[DFT-PBEsol] perovskite SrZrO3, (001) film at +2% biaxial strain, space group Pnma, pseudocubic axes a ≤ b, single domain at 0 K and fixed strain (remark: not checked against measurements): Tr(ε_static)/3 = 47.7, out-of-plane static dielectric constant = 34.6, zero-frequency relative permittivity along a = 54.2, static dielectric tensor component ε_bb = 54.2, static k value in the c direction = 34.6
[DFT-PBEsol] tetragonal P42/nmc phase of ZrO2 with Y (6.25% of cation sites) and Ti (3.12% of cation sites), charge-balanced by vacancies on 1.56% of the O sublattice, σ = 0, single SQS configuration, Zr29Y2TiO63 (remark: the same calculation in r2SCAN+rVV10 missed its lab check): average clamped static dielectric constant = 40.3, smallest principal component of the clamped static dielectric tensor = 23.3, middle eigenvalue of the static dielectric tensor at fixed strain = 44.7, largest principal static ε_r at constant strain = 53.0
[r²SCAN+rVV10] tetragonal (P42/nmc) ZrO2 with Gd on 12.5% of the cation sites and compensating vacancies on 3.12% of the O sites, clamped to the polar phase's (111) plane at 0% biaxial strain, in its own lowest orientation, one quasi-random Zr28Gd4O62 cell (remark: this method missed its lab check; the tetragonal cell is distorted, and is tetragonal only on average): average clamped static dielectric constant = 32.7, static ε^S_33 in the film frame, fourfold axis at ~55° to the film normal = 29.6, smallest principal component of the clamped static dielectric tensor = 28.8, middle eigenvalue of the static dielectric tensor at fixed strain = 32.2, largest principal static ε_r at constant strain = 37.1
[DFT (LDA)] rutile TiO2 with 1 Ti replaced by Hf in a supercell of 8 formula units, single-domain (001) film, 0% epitaxial strain, C2/m phase, parent rutile axes a ≤ b, T = 0 K, fixed strain (remark: the same calculation in r2SCAN+rVV10 missed its lab check; undoped rutile TiO2 comes out much too soft): Tr(ε_static)/3 = 185, out-of-plane static dielectric constant = 222, zero-frequency relative permittivity along a = 166, static dielectric tensor component ε_bb = 166, static k value in the c direction = 222
[r²SCAN+rVV10] monoclinic ZrO2, space group P21/c, doped with chromium (12.5% of cation sites) and containing 3.12% compensating oxygen vacancies, σ = 0, single SQS configuration, Zr28Cr4O62: average clamped static dielectric constant = 18.9, smallest principal component of the clamped static dielectric tensor = 16.0, middle eigenvalue of the static dielectric tensor at fixed strain = 19.6, largest principal static ε_r at constant strain = 21.1
[DFT (LDA)] Pca2₁ ZrO2 with La on 3.12% and Nb on 3.12% of the cation sites, σ = 0, single SQS configuration, Zr30LaNbO64: average clamped static dielectric constant = 25.7, static dielectric constant along the long a axis at fixed strain = 22.1, ε_22^S (static) = 28.0, clamped static relative permittivity along the polar axis c = 26.9
[r²SCAN+rVV10] cation–anion co-doped tetragonal ZrO2 (P42/nmc) with La on 3.12% of cation sites and F on 1.56% of anion sites, σ = 0, single SQS configuration, Zr31LaO63F (remark: this method missed its lab check): average clamped static dielectric constant = 50.3, smallest principal component of the clamped static dielectric tensor = 19.0, middle eigenvalue of the static dielectric tensor at fixed strain = 65.7, largest principal static ε_r at constant strain = 66.1
[DFT-r2SCAN] polar orthorhombic (Pca21) Hf0.5Zr0.5O2 with Y on 6.25% of the cation sites, compensating vacancies on 1.56% of the O sites and uncompensated vacancies on 1.56% of the O sites, stress-free, one quasi-random Hf15Zr15Y2O62 cell (remark: not checked against measurements): average clamped static dielectric constant = 23.9, tr(ε_∞)/3 = 5.02, static dielectric constant along the long a axis at fixed strain = 20.6, ε_22^S (static) = 25.1, clamped static relative permittivity along the polar axis c = 25.9
[r²SCAN+rVV10 with PBEsol's Born charges and ε∞] TiO2 anatase, (001) film clamped to the lattice of LaNiO3, space group I41/amd, the ideal anatase cell's axes a ≤ b, single domain at 0 K and fixed strain (remark: this method missed its lab check): Tr(ε_static)/3 = 56.6, out-of-plane static dielectric constant = 27.4, zero-frequency relative permittivity along a = 71.3, static dielectric tensor component ε_bb = 71.3, static k value in the c direction = 27.4
[DFT-HSE06] cerium-doped tetragonal-phase Hf0.25Zr0.75O2 (P42/nmc), doping level 6.25% of cation sites, σ = 0, single SQS configuration, Zr23Hf7Ce2O64 (remark: the same calculation in r2SCAN+rVV10 missed its lab check): average clamped static dielectric constant = 57.1, smallest principal component of the clamped static dielectric tensor = 19.3, middle eigenvalue of the static dielectric tensor at fixed strain = 75.3, largest principal static ε_r at constant strain = 76.6
[r²SCAN+rVV10 with PBEsol's Born charges and ε∞] perovskite modification of SrTiO3, (111) film clamped to the lattice of SrRuO3, space group Cc, pseudocubic axes a ≤ b ≤ c, single domain at 0 K and fixed strain (remark: this method missed its lab check; functionals disagree over twofold along one direction; functionals disagree on whether it's polar; the cell is polar, so this may be a frozen ferroelectric's response; omits the quantum motion that keeps real SrTiO3 non-polar): Tr(ε_static)/3 = 500, out-of-plane static dielectric constant = 242, zero-frequency relative permittivity along a = 487, static dielectric tensor component ε_bb = 510, static k value in the c direction = 510
[r²SCAN+rVV10] tetragonal (P42/nmc) Hf0.5Zr0.5O2 with Sn on 6.25% of the cation sites, clamped to the polar phase's (001) plane at -2% biaxial strain, in its own lowest orientation, one quasi-random Hf15Zr15Sn2O64 cell (remark: this method missed its lab check; the tetragonal cell is distorted, and is tetragonal only on average): average clamped static dielectric constant = 50.4, static ε_zz at fixed strain (z along both the film normal and the fourfold axis) = 17.6, smallest principal component of the clamped static dielectric tensor = 17.6, middle eigenvalue of the static dielectric tensor at fixed strain = 47.3, largest principal static ε_r at constant strain = 86.2
[DFT (LDA)] a (001) superlattice of rutile TiO2 and SiO2, 2 and 1 cation planes in turn, stress-free, space group P21/c, the ideal rutile cell's axes a ≤ b, single domain at 0 K and fixed strain (remark: the same calculation in r2SCAN+rVV10 missed its lab check; undoped rutile TiO2 comes out much too soft): Tr(ε_static)/3 = 56.4, static dielectric constant along the stacking direction = 52.9, zero-frequency relative permittivity along a = 58.9, static dielectric tensor component ε_bb = 57.3, static k value in the c direction = 52.9
[DFT-r2SCAN] polar orthorhombic (Pca21) Hf0.5Zr0.5O2 with Ce on 18.8% of the cation sites, σ = 0, single SQS configuration, Hf13Zr13Ce6O64: average clamped static dielectric constant = 28.2, static dielectric constant along the long a axis at fixed strain = 23.6, ε_22^S (static) = 29.0, clamped static relative permittivity along the polar axis c = 32.1
[DFT-PBEsol] m-ZrO2 (space group P21/c) with substitutional Gd at 6.25% and Ce at 3.12% of cation sites plus charge-compensating vacancies at 1.56% of O sites, σ = 0, single SQS configuration, Zr29Gd2CeO63: average clamped static dielectric constant = 21.3, smallest principal component of the clamped static dielectric tensor = 18.0, middle eigenvalue of the static dielectric tensor at fixed strain = 22.2, largest principal static ε_r at constant strain = 23.8
[DFT-PBEsol] monoclinic (P21/c) Hf0.5Zr0.5O2, clamped to the polar phase's (001) plane at +1% biaxial strain, in its own lowest orientation, one quasi-random Hf16Zr16O64 cell (remark: not checked against measurements): average clamped static dielectric constant = 20.1, static relative permittivity perpendicular to the film plane, strain held fixed, long axis along the normal and twofold axis lying in the plane = 16.4, tr(ε_∞)/3 = 5.16, smallest principal component of the clamped static dielectric tensor = 16.2, middle eigenvalue of the static dielectric tensor at fixed strain = 21.6, largest principal static ε_r at constant strain = 22.6
[DFT-r2SCAN] tetragonal (P42/nmc) HfO2:Ba with Ba at a cation-site fraction of 6.25% and compensating V_O at an O-site fraction of 3.12%, Hf30Ba2O62 SQS supercell, one configuration, matched to the polar phase's (001) plane at 0% biaxial strain, own lowest-energy orientation (remark: the same calculation in r2SCAN+rVV10 missed its lab check; the tetragonal cell is distorted, and is tetragonal only on average): average clamped static dielectric constant = 26.5, ε_⊥ at constant strain (4-fold axis in-plane) = 30.4, smallest principal component of the clamped static dielectric tensor = 21.7, middle eigenvalue of the static dielectric tensor at fixed strain = 27.3, largest principal static ε_r at constant strain = 30.4
[DFT-PBEsol] P21/c monoclinic phase of Hf0.5Zr0.5O2 with Al dopants on 9.38% of cation sites and P co-dopants on 9.38%, σ = 0, single SQS configuration, Hf13Zr13Al3P3O64: average clamped static dielectric constant = 19.3, smallest principal component of the clamped static dielectric tensor = 16.4, middle eigenvalue of the static dielectric tensor at fixed strain = 19.8, largest principal static ε_r at constant strain = 21.9
[DFT (LDA)] polar orthorhombic (Pca21) Hf0.5Zr0.5O2 with Ge on 18.8% of the cation sites, σ = 0, single SQS configuration, Hf13Zr13Ge6O64: average clamped static dielectric constant = 26.7, static dielectric constant along the long a axis at fixed strain = 19.7, ε_22^S (static) = 30.1, clamped static relative permittivity along the polar axis c = 30.4
[DFT-r2SCAN] monoclinic HfO2, space group P21/c, doped with scandium (6.25% of cation sites) and containing 1.56% compensating oxygen vacancies, Hf30Sc2O63 SQS supercell, one configuration, matched to the polar phase's (001) plane at -3% biaxial strain, own lowest-energy orientation (remark: not checked against measurements): average clamped static dielectric constant = 16.4, static relative permittivity perpendicular to the film plane, strain held fixed, long axis along the normal and twofold axis lying in the plane = 14.6, tr(ε_∞)/3 = 4.56, smallest principal component of the clamped static dielectric tensor = 14.1, middle eigenvalue of the static dielectric tensor at fixed strain = 17.2, largest principal static ε_r at constant strain = 18.0
[r²SCAN+rVV10] O-deficient monoclinic Hf0.75Zr0.25O2 (P21/c) with 4.69% of O sites vacant and uncompensated, σ = 0, single SQS configuration, Hf24Zr8O61 (remark: not checked against measurements): average clamped static dielectric constant = 18.2, tr(ε_∞)/3 = 5.32, smallest principal component of the clamped static dielectric tensor = 14.9, middle eigenvalue of the static dielectric tensor at fixed strain = 19.0, largest principal static ε_r at constant strain = 20.8
[DFT-r2SCAN] tetragonal (P42/nmc) HfO2:Mg with Mg at a cation-site fraction of 3.12% and compensating V_O at an O-site fraction of 1.56%, Hf31MgO63 SQS supercell, one configuration, matched to the polar phase's (001) plane at -2% biaxial strain, own lowest-energy orientation (remark: the same calculation in r2SCAN+rVV10 missed its lab check; the tetragonal cell is distorted, and is tetragonal only on average; the cell is held, and may deform if free; functionals disagree widely): average clamped static dielectric constant = 28.6, static ε_zz at fixed strain (z along both the film normal and the fourfold axis) = 17.8, smallest principal component of the clamped static dielectric tensor = 17.8, middle eigenvalue of the static dielectric tensor at fixed strain = 28.1, largest principal static ε_r at constant strain = 39.8
[DFT-PBEsol] tetragonal (P42/nmc) ZrO2:Sr with Sr at a cation-site fraction of 3.12% and compensating V_O at an O-site fraction of 1.56%, Zr31SrO63 SQS supercell, one configuration, matched to the polar phase's (111) plane at +2% biaxial strain, own lowest-energy orientation (remark: the same calculation in r2SCAN+rVV10 missed its lab check; the tetragonal cell is distorted, and is tetragonal only on average): average clamped static dielectric constant = 31.5, static ε^S_33 in the film frame, fourfold axis at ~55° to the film normal = 28.4, smallest principal component of the clamped static dielectric tensor = 23.4, middle eigenvalue of the static dielectric tensor at fixed strain = 33.1, largest principal static ε_r at constant strain = 38.0
[DFT (LDA)] perovskite CaTiO3 with 5 Hf for Ti in 8 formula units, one quasi-random cell, stress-free, space group P1, pseudocubic axes a ≤ b ≤ c, single domain at 0 K and fixed strain (remark: the same calculation in r2SCAN+rVV10 missed its lab check; the cell is polar, so this may be a frozen ferroelectric's response; r2SCAN+rVV10 overestimates undoped CaTiO3's permittivity): Tr(ε_static)/3 = 38.2, zero-frequency relative permittivity along a = 45.1, static dielectric tensor component ε_bb = 36.7, static k value in the c direction = 32.9
[r²SCAN+rVV10] tetragonal (P42/nmc) Hf0.5Zr0.5O2:Al with Al at a cation-site fraction of 6.25% and compensating V_O at an O-site fraction of 1.56%, Hf15Zr15Al2O63 SQS supercell, one configuration, matched to the polar phase's (111) plane at -3% biaxial strain, own lowest-energy orientation (remark: this method missed its lab check; the tetragonal cell is distorted, and is tetragonal only on average; functionals disagree widely): average clamped static dielectric constant = 25.5, static ε^S_33 in the film frame, fourfold axis at ~55° to the film normal = 23.1, smallest principal component of the clamped static dielectric tensor = 17.2, middle eigenvalue of the static dielectric tensor at fixed strain = 27.6, largest principal static ε_r at constant strain = 31.6
[DFT (LDA)] monoclinic P21/c Hf0.5Zr0.5O2 doped with 6.25% Si on the cation sites, σ = 0, single SQS configuration, Hf15Zr15Si2O64: average clamped static dielectric constant = 18.2, smallest principal component of the clamped static dielectric tensor = 15.9, middle eigenvalue of the static dielectric tensor at fixed strain = 18.5, largest principal static ε_r at constant strain = 20.3
[DFT-r2SCAN] polar orthorhombic (Pca21) Hf0.5Zr0.5O2 with Sc on 12.5% of the cation sites and Ta on 12.5% of the cation sites, stress-free, one quasi-random Hf12Zr12Sc4Ta4O64 cell: average clamped static dielectric constant = 24.5, static dielectric constant along the long a axis at fixed strain = 21.3, ε_22^S (static) = 26.7, clamped static relative permittivity along the polar axis c = 25.5
[r²SCAN+rVV10 with PBEsol's Born charges and ε∞] rutile-structured TiO2 with 4 gallium substituted for titanium and 2 missing oxygen atoms per 8 formula units, stress-free P1 phase, most stable arrangement tested, ideal rutile frame with a ≤ b, single-domain state at fixed strain and 0 K (remark: this method missed its lab check; the rutile cell is probably only metastable; undoped rutile TiO2 comes out much too soft): Tr(ε_static)/3 = 27.6, zero-frequency relative permittivity along a = 30.0, static dielectric tensor component ε_bb = 30.2, static k value in the c direction = 22.5
[DFT (LDA)] tetragonal HfO2 (P42/nmc), polar-phase (101) in-plane lattice, ε_∥ = +1%, this phase in its lowest-energy epitaxial orientation (remark: the same calculation in r2SCAN+rVV10 missed its lab check; functionals disagree widely): average clamped static dielectric constant = 59.6, static ε^S_33 in the film frame, fourfold axis at ~45° to the film normal = 46.4, smallest principal component of the clamped static dielectric tensor = 17.8, middle eigenvalue of the static dielectric tensor at fixed strain = 76.8, largest principal static ε_r at constant strain = 84.2
[DFT-PBEsol] Pca2₁ HfO2 with Y on 6.25% and Ta on 6.25% of the cation sites, σ = 0, single SQS configuration, Hf28Y2Ta2O64: average clamped static dielectric constant = 23.0, static dielectric constant along the long a axis at fixed strain = 20.5, ε_22^S (static) = 25.6, clamped static relative permittivity along the polar axis c = 22.9
[DFT (LDA)] Mg-substituted polar orthorhombic ZrO2 with Mg on 3.12% of cation sites and 1.56% of the O sites vacant to compensate it, (111) film, in-plane biaxial strain +1%, a single quasi-random Zr31MgO63 configuration (remark: not checked against measurements): average clamped static dielectric constant = 25.7, out-of-plane static dielectric constant at fixed strain = 25.7, tr(ε_∞)/3 = 5.41, static dielectric constant along the long a axis at fixed strain = 21.6, ε_22^S (static) = 27.6, clamped static relative permittivity along the polar axis c = 27.9
[DFT (LDA)] monoclinic ZrO2, space group P21/c, doped with calcium (3.12% of cation sites) and containing 1.56% compensating oxygen vacancies, Zr31CaO63 SQS supercell, one configuration, matched to the polar phase's (001) plane at -1% biaxial strain, own lowest-energy orientation (remark: not checked against measurements): average clamped static dielectric constant = 18.6, static relative permittivity perpendicular to the film plane, strain held fixed, long axis along the normal and twofold axis lying in the plane = 15.7, tr(ε_∞)/3 = 5.24, smallest principal component of the clamped static dielectric tensor = 15.6, middle eigenvalue of the static dielectric tensor at fixed strain = 19.7, largest principal static ε_r at constant strain = 20.7